First-principles data

Calculations on a (103) slab of orthorhombic GaCuLi$_2$K$_2$Se$_4$ (Ibam) with DFT (r2SCAN) yield a surface energy σ of 0.4 J/m².
Calculations on the (001) surface of Cu3O2(O2) (P-1) with r2SCAN+U+rVV10 (remark: may be polar) yield a surface energy σ of 1.6 J/m².
Calculations on a (010) slab of orthorhombic Sc$_8$Rb$_9$O$_{16}$ (Cmmm) with r2SCAN+rVV10 yield a surface energy σ of 0.1 J/m².
Calculations on a (10-2) slab of monoclinic GaNbTi$_3$Ge$_7$ (C2) with DFT (r2SCAN) yield a surface energy σ of 1.5 J/m².
With r2SCAN+rVV10, we obtain for a (10-1) slab of monoclinic SbAs$_3$Se$_6$ (P2$_1$/m) a surface energy σ of 0.3 J/m².
With DFT (r2SCAN), we obtain for a (001) slab of monoclinic Sn$_5$Ni$_3$Co$_2$Zr$_4$Sc (C2) a surface energy σ of 1.8 J/m².
Calculations on a (110) slab of fcc cobalt with DFT (r2SCAN) yield a surface energy σ of 2.8 J/m². In the lab, Co (Fm-3m) shows a mean surface energy of 2.282 J/m² (high temperature, near melting point).
With DFT (r2SCAN), we obtain for a (111) slab of orthorhombic Ti$_2$NdLiO$_6$ (Pmc2$_1$) a surface energy σ of 1.2 J/m².
With DFT (r2SCAN), we obtain for a (001) slab of orthorhombic Sn$_2$CoLa (Cmcm) a surface energy σ of 0.9 J/m².
Calculations on the (11-20) surface of Zn2AuAlSe4 (R-3m) with DFT (r2SCAN) yield a surface energy σ of 0.4 J/m².
Calculations on a (010) slab of orthorhombic V$_4$CdMg$_3$F$_{16}$ (Cmm2) with r2SCAN+U yield a surface energy σ of 0.7 J/m².
Calculations on a (10-10) slab of hexagonal TaNaTe$_2$ (P6$_3$/mmc) with r2SCAN+rVV10 yield a surface energy σ of 0.6 J/m².
With DFT (r2SCAN), we obtain for a (201) slab of orthorhombic SnCuNaTeSe (Pnma) a surface energy σ of 0.2 J/m².
Calculations on a (001) slab of monoclinic Hf$_2$TlS$_4$ (P2$_1$/m) with DFT (r2SCAN) yield a surface energy σ of 0.1 J/m².
With DFT (r2SCAN), we obtain for the (201) surface of YNi4Ru (Cmmm) a surface energy σ of 2.0 J/m².
Calculations on a (02-21) slab of rhombohedral tungstic oxide (R3c) with DFT (r2SCAN) (remark: perhaps lowered by a distortion) yield a surface energy σ of 0.7 J/m².